First-principles data

formula  space group  theory  bulk resistivity times mean free path along the axis where the product is largest [×10⁻¹⁶ Ω m²]
tetragonal Yb$_7$Ni$_4$Sn$_{13}$  P4/m, #83  r2SCAN  42.5